Calculated properties

crystal	symmetry	observed	functional	result
LiPt2Sb	Fm-3m	-	r2SCAN meta-GGA	ρ_calc 13.55 g/cm^3; cohesion energy 4.35 eV per atom; N(EF) 0.44 per eV per atom
ZnCd₂Ge₃O₉	P3̄, trigonal	-	r2SCAN meta-GGA	ρ_calc 6.66 g/cm^3; energy above the lowest-energy combination of other phases 19 meV per atom; cohesion energy 4.39 eV per atom
ZnGeSbP	Cc	-	r2SCAN+rVV10	ρ_calc 5.13 g/cm^3; cohesion energy 3.15 eV per atom
Cs2CuP	Cmcm	-	r2SCAN meta-GGA	ρ_calc 4.53 g/cm^3; energy above the lowest-energy combination of other phases -26 meV per atom; cohesion energy 2.56 eV per atom
BiIn	P4/nmm, tetragonal	-	DFT-LDA	ρ_calc 9.44 g/cm^3; N(EF) 0.20 per eV per atom
WTaAgO₆	Imm2, orthorhombic	-	r2SCAN meta-GGA	ρ_calc 6.80 g/cm^3; energy above the lowest-energy combination of other phases 50 meV per atom; cohesion energy 6.21 eV per atom
BiLiCl₄	P2/c, monoclinic	-	r2SCAN+rVV10	ρ_calc 4.00 g/cm^3; energy above the lowest-energy combination of other phases 11 meV per atom; cohesion energy 3.08 eV per atom
Sc7Zr8Al5	P4/m	-	r2SCAN meta-GGA	ρ_calc 4.63 g/cm^3; energy above the lowest-energy combination of other phases 37 meV per atom; cohesion energy 4.85 eV per atom; N(EF) 1.02 per eV per atom
Al₂CdSe₄	Fd3̄m, cubic	density = 5.13 g/cm³ (spinel, calculated from X-ray cell; phase made at 4.5 GPa and 400 C)	r2SCAN meta-GGA	ρ_calc 4.99 g/cm^3; energy above the lowest-energy combination of other phases 58 meV per atom; cohesion energy 3.54 eV per atom
AlCr₂VC₂	P6₃/mmc, hexagonal	-	r2SCAN meta-GGA	ρ_calc 5.27 g/cm^3; energy above the lowest-energy combination of other phases -23 meV per atom; cohesion energy 5.38 eV per atom; N(EF) 0.48 per eV per atom
AlBe₂Ti₂Ge	P6̄m2, hexagonal	-	r2SCAN meta-GGA	ρ_calc 4.46 g/cm^3; energy above the lowest-energy combination of other phases 99 meV per atom; cohesion energy 4.45 eV per atom; N(EF) 0.32 per eV per atom
Au₃PtCa₂Ba	Imm2, orthorhombic	-	DFT (PBE)	ρ_calc 9.01 g/cm^3; energy above the lowest-energy combination of other phases 41 meV per atom; cohesion energy 3.69 eV per atom; N(EF) 0.35 per eV per atom
Lu₂CSb	P6₃/mmc, hexagonal	-	r2SCAN meta-GGA	ρ_calc 9.86 g/cm^3; energy above the lowest-energy combination of other phases 31 meV per atom; cohesion energy 5.51 eV per atom; N(EF) 0.26 per eV per atom
CuAc₂	I4/mmm, tetragonal	-	DFT (PBE)	ρ_calc 8.51 g/cm^3; energy above the lowest-energy combination of other phases 62 meV per atom; cohesion energy 3.67 eV per atom; N(EF) 1.28 per eV per atom
MoHfSb₄	Cm, monoclinic	-	r2SCAN+rVV10	ρ_calc 9.24 g/cm^3; cohesion energy 4.24 eV per atom; N(EF) 0.075 per eV per atom
VMoO₆H	P1, triclinic	-	r2SCAN meta-GGA	ρ_calc 3.76 g/cm^3; energy above the lowest-energy combination of other phases 33 meV per atom